{"formula": "anti-K2NiF4-type Ba4Bi2O", "xc": "r²SCAN+rVV10", "shear elastic modulus [GPa]": 22.1, "Young's modulus E [GPa]": 55.4, "transverse contraction ratio": 0.25, "ρ_calc [g/cm3]": 6.33, "modulus of hydrostatic compression [GPa]": 37.1, "Ranganathan–Ostoja-Starzewski anisotropy index": 0.14}
{"formula": "Co8Sn", "sg": "I4/mmm", "xc": "r²SCAN", "shear elastic modulus [GPa]": 84.3, "Young's modulus E [GPa]": 219, "transverse contraction ratio": 0.30, "ρ_calc [g/cm3]": 9.19, "modulus of hydrostatic compression [GPa]": 181, "Ranganathan–Ostoja-Starzewski anisotropy index": 1.0}
{"formula": "SrRhZn2", "sg": "Cmcm", "xc": "r²SCAN", "shear elastic modulus [GPa]": 22.6, "Young's modulus E [GPa]": 59.2, "transverse contraction ratio": 0.31, "ρ_calc [g/cm3]": 6.30, "modulus of hydrostatic compression [GPa]": 51.1, "Ranganathan–Ostoja-Starzewski anisotropy index": 0.75}
{"formula": "Cu4O(SeO3)3", "sg": "P-1", "xc": "r²SCAN", "shear elastic modulus [GPa]": 18.7, "Young's modulus E [GPa]": 47.9, "transverse contraction ratio": 0.28, "ρ_calc [g/cm3]": 4.44, "modulus of hydrostatic compression [GPa]": 33.5, "Ranganathan–Ostoja-Starzewski anisotropy index": 1.4}